reaction NbCp(CO)4* + H* → Nb(CO)4* + CpH* on Si-terminated NbSi2(10-12) by r2SCAN+rVV10//rev-vdW-DF2 (remark: the same calculation in rev-vdW-DF2 missed its lab check; the saddle is only one stage's, and another may be higher; the barrier may be far too high, as the path may not begin at the reactant's lowest pose; DFT didn't follow the whole path) => activation energy E_a (reference: reactants adsorbed separately) 2.15 eV
NH₃* + O* -> NH₂* + OH* on Mo (321) by r2SCAN+rVV10//rev-vdW-DF2 (remark: the same calculation in rev-vdW-DF2 missed its lab check; a lower minimum lies just before the saddle) => activation energy E_a (reference: reactants adsorbed separately) 0.62 eV
elementary step Ir(acac)2* + O* → Ir(CH₃C(O)CC(CH₃)O)(acac)* + OH* over Ir(111), acac: acetylacetonate by optB88-vdW//rev-vdW-DF2 (remark: the same calculation in rev-vdW-DF2 missed its lab check; the barrier may be too low, as DFT didn't follow the whole path) => activation energy E_a (reference: reactants adsorbed separately) 1.64 eV
the reaction Rh(acac)3* + O* → Rh(acac)2* + CH3C(O)2CHC(CH3)O* on Rh(111) precovered with 5.1 O per nm², 1.57 nm² cell, acac: acetylacetonate by r2SCAN+rVV10//rev-vdW-DF2 (remark: the same calculation in rev-vdW-DF2 missed its lab check on clean surfaces' barriers; the barrier may be too low, as DFT didn't follow the whole path; DFT didn't follow the whole path; the slab's lower magnetic state isn't used) => activation energy E_a (reference: reactants adsorbed separately) 1.87 eV
the reaction CH2C(O)CHNCH2O* + O* → CH2C(O)CHNCHO* + OH* on Cu(111) by RPBE//rev-vdW-DF2 => activation energy E_a (reference: reactants adsorbed separately) 0.88 eV
reaction Ru(Me-amd)2* + H* → Ru(Me-amd)* + HMe-amd* on Ru(0001), HMe-amd: N,N'-dimethylacetamidine, Me-amd: N,N'-dimethylacetamidinate by r2SCAN+rVV10//rev-vdW-DF2 (remark: the same calculation in rev-vdW-DF2 missed its lab check; the path may rise further; a much lower path may exist; only an estimate, as no saddle converged) => activation energy E_a (reference: reactants adsorbed separately) 1.37 eV
reaction TiBr4* + Si* → TiBr3* + SiBr* on Si-terminated C49-TiSi2(021) (axes a < c < b) by r2SCAN+rVV10//rev-vdW-DF2 (remark: the same calculation in rev-vdW-DF2 missed its lab check; the path may rise further; only an estimate, as no saddle converged) => activation energy E_a (reference: reactants adsorbed separately) 0.20 eV
the reaction WO(OH)* + H* → WO* + H2O* on Si-terminated tetragonal WSi2(112) by RPBE//rev-vdW-DF2 (remark: the saddle is only one stage's, and another may be higher; DFT didn't follow the whole path) => activation energy E_a (reference: reactants adsorbed separately) 1.92 eV